DFT results

baddeleyite-type hafnia, phosphorus on the oxygen site, 3-coordinate O site, mean O–Hf bond length 2.08 Å, spin-only moments 1 μB (charge 0) and 0 μB (charge -1)
functional: DD-r2SCAN
remark: one charge is never the lowest (negative U); such values missed their lab check
vertical PL energy, conduction band electron captured by the defect at q = 0: 1.84 eV
vertical photoionisation energy for electron release from charge state -1: 3.78 eV